gas-phase dissociation SiHMe2⁻ → SiHMe + CH3⁻ by ωB97M-V//ωB97X-D3(BJ) (remark: not checked against measurements) -> energy change on dissociation at 0 K 3.58 eV
gas-phase dissociation AsH2(OtBu)⁻ → AsH(OtBu)⁻ + H by ωB97M-V//ωB97X-D3(BJ) (remark: not checked against measurements; the ion is at best metastable) -> energy change on dissociation at 0 K 1.58 eV
GeH$_{2}$Cl⁻(g) → GeHCl(g) + H⁻(g) by ωB97M-V//ωB97X-D3(BJ) (remark: not checked against measurements) -> energy change on dissociation at 0 K 3.41 eV
gas-phase reaction SeO$_{2}$Br$_{2}$⁻ → SeO$_{2}$Br⁻ + Br by ωB97M-V//ωB97X-D3(BJ) (remark: not checked against measurements) -> energy change on dissociation at 0 K 0.66 eV
unimolecular decomposition of the free ZrO$_{2}$ cation to O + ZrO⁺ by ωB97M-V//ωB97X-D3(BJ) (remark: not checked against measurements) -> energy change on dissociation at 0 K 4.09 eV
gas-phase dissociation AlH3(PMe3)⁻ (in loosely held pieces) → AlH3⁻ + PMe3 by ωB97M-V//ωB97X-D3(BJ) (remark: not checked against measurements; the ion is at best metastable; a dipole-bound anion wouldn't show in this basis) -> energy change on dissociation at 0 K 0.26 eV
gas-phase dissociation YCl2(OiPr)⁻ → YCl2 + OiPr⁻ by ωB97M-V//ωB97X-D3(BJ) (remark: not checked against measurements) -> energy change on dissociation at 0 K 4.42 eV
gas-phase fragmentation of precursor ion [AlH$_{2}$(OH$_{2}$)]⁻ (a loose complex) to product ion [AlH$_{2}$]⁻ by neutral loss of H$_{2}$O by ωB97M-V//ωB97X-D3(BJ) (remark: not checked against measurements) -> energy change on dissociation at 0 K 0.49 eV
gas-phase reaction InClI$_{2}$⁻ → InI$_{2}$⁻ + Cl by ωB97M-V//ωB97X-D3(BJ) (remark: not checked against measurements) -> energy change on dissociation at 0 K 2.79 eV
gas-phase dissociation Ge(O)Me2⁻ → Ge(O)Me + CH3⁻ by ωB97M-V//ωB97X-D3(BJ) (remark: not checked against measurements) -> energy change on dissociation at 0 K 3.47 eV
the gas-phase dissociation SiH2I2⁺ (rearranged) → SiHI2 + H⁺ by ωB97M-V//ωB97X-D3(BJ) (remark: not checked against measurements) -> energy change on dissociation at 0 K 7.85 eV
gas-phase dissociation SiEtCl3⁻ → SiCl3⁻ + C2H5 by ωB97M-V//ωB97X-D3(BJ) (remark: not checked against measurements) -> energy change on dissociation at 0 K 1.15 eV
the gas-phase dissociation AsCl2⁺ → AsCl⁺ + Cl by ωB97M-V//ωB97X-D3(BJ) (remark: not checked against measurements) -> energy change on dissociation at 0 K 3.44 eV
the gas-phase dissociation SiCl2(OEt)⁻ → SiCl(OEt)⁻ + Cl by ωB97M-V//ωB97X-D3(BJ) (remark: not checked against measurements) -> energy change on dissociation at 0 K 4.91 eV
the gas-phase dissociation WS⁺ → W + S⁺ by ωB97M-V//ωB97X-D3(BJ) (remark: not checked against measurements; includes a large, rough spin-orbit shift; a ground state's spin is unsure) -> energy change on dissociation at 0 K 7.84 eV
unimolecular decomposition of the free POCl$_{3}$ cation to Cl + POCl$_{2}$⁺ by ωB97M-V//ωB97X-D3(BJ) (remark: not checked against measurements) -> energy change on dissociation at 0 K 1.54 eV
gas-phase dissociation SnH2(PMe3)⁺ → SnH2⁺ (as loosely held pieces) + PMe3 by ωB97M-V//ωB97X-D3(BJ) (remark: not checked against measurements) -> energy change on dissociation at 0 K 2.06 eV
unimolecular decomposition of the free GeCl$_{2}$ cation to Cl + GeCl⁺ by ωB97M-V//ωB97X-D3(BJ) (remark: not checked against measurements) -> energy change on dissociation at 0 K 1.25 eV
the gas-phase dissociation SiH2FCl⁻ → SiH2F⁻ + Cl by ωB97M-V//ωB97X-D3(BJ) (remark: not checked against measurements; the ion is at best metastable) -> energy change on dissociation at 0 K 3.19 eV
gas-phase dissociation CF3CH=CHF⁺ → CF3CCHF + H⁺, parent molecule: (E)-1,3,3,3-tetrafluoropropene by ωB97M-V//ωB97X-D3(BJ) (remark: not checked against measurements) -> energy change on dissociation at 0 K 7.78 eV
gas-phase reaction GeH$_{3}$(OH)⁻ → GeH$_{2}$(OH)⁻ + H by ωB97M-V//ωB97X-D3(BJ) (remark: not checked against measurements; the ion is at best metastable) -> energy change on dissociation at 0 K 1.04 eV
the gas-phase dissociation CF3NO⁻ → CF2NO + F⁻, parent molecule: trifluoronitrosomethane by ωB97M-V//ωB97X-D3(BJ) (remark: not checked against measurements) -> energy change on dissociation at 0 K 2.74 eV
loss of OAc from gas-phase Ni(OAc)$_{2}$⁺ to form Ni(OAc)⁺ by ωB97M-V//ωB97X-D3(BJ) (remark: not checked against measurements) -> energy change on dissociation at 0 K 3.09 eV
NbF$_{5}$(PH$_{3}$)⁻(g) → NbF$_{4}$(PH$_{3}$)(g) + F⁻(g) by ωB97M-V//ωB97X-D3(BJ) (remark: not checked against measurements) -> energy change on dissociation at 0 K 3.63 eV
the gas-phase dissociation SiCl2Br2⁺ → SiClBr2 + Cl⁺ by ωB97M-V//ωB97X-D3(BJ) (remark: not checked against measurements) -> energy change on dissociation at 0 K 7.16 eV
gas-phase dissociation SnH2Et2⁺ → SnHEt2⁺ + H by ωB97M-V//ωB97X-D3(BJ) (remark: not checked against measurements) -> energy change on dissociation at 0 K 1.20 eV
gas-phase dissociation SnMe3(NEt2)⁺ → SnMe2(NEt2) + CH3⁺ by ωB97M-V//ωB97X-D3(BJ) (remark: not checked against measurements) -> energy change on dissociation at 0 K 5.71 eV
unimolecular decomposition of the free GaCl$_{3}$(NH$_{3}$) cation to Cl + GaCl$_{2}$(NH$_{3}$)⁺ by ωB97M-V//ωB97X-D3(BJ) (remark: not checked against measurements) -> energy change on dissociation at 0 K 0.87 eV
gas-phase dissociation SiH(OMe)2⁺ → Si(OMe)2⁺ + H by ωB97M-V//ωB97X-D3(BJ) (remark: not checked against measurements) -> energy change on dissociation at 0 K 3.92 eV
gas-phase reaction RhCl(CO)$_{2}$⁻ → Rh(CO)$_{2}$⁻ + Cl by ωB97M-V//ωB97X-D3(BJ) (remark: not checked against measurements) -> energy change on dissociation at 0 K 4.03 eV
gas-phase dissociation ZrCp(NH2)3⁺ → Zr(NH2)3 + Cp⁺ by ωB97M-V//ωB97X-D3(BJ) (remark: not checked against measurements) -> energy change on dissociation at 0 K 4.64 eV
loss of OH from gas-phase AcOH⁺ to form CH$_{3}$CO⁺, parent molecule: acetic acid by ωB97M-V//ωB97X-D3(BJ) (remark: not checked against measurements) -> energy change on dissociation at 0 K 1.12 eV